Within HSE, a vacancy on the carbon sublattice (V$_{\mathrm{C}}$) in 3C-SiC [F$\bar{4}$3m, #216] (3C polytype, charge +1, spin 1/2, about Cs symmetry, nucleus: Si with 3 C at 1.86 to 1.90 Å, with the most spin) (remark: the isotropic part lacks core polarization) is found to have a ²⁹Si A-tensor principal component of least magnitude of -107 MHz, an intermediate-magnitude principal value of the ²⁹Si hyperfine tensor of -110 MHz and a ²⁹Si A-tensor eigenvalue of greatest magnitude of -163 MHz.